Simulation summary

harmonic transition-state theory on r2SCAN+rVV10//rev-vdW-DF2 predicts that the reaction Ir(cod)(Cp)* → Ir(cyclo[CCHCHCHCH])(cod)* + H* on Ir(211) precovered with 7.7 O per nm² (1.82 nm² cell, cod: 1,5-cyclooctadiene) (remark: the same calculation in rev-vdW-DF2 missed its lab check on clean surfaces' barriers; the barrier may be too low, as DFT didn't follow the whole path; may be too fast, as any rise to the separated fragments isn't counted) has a log10 of the forward rate constant in s⁻¹ at 200 °C of 8.2, a log10 of the forward rate constant in s⁻¹ at 300 °C of 9.0 and a log10 of the forward rate constant in s⁻¹ at 400 °C of 9.5.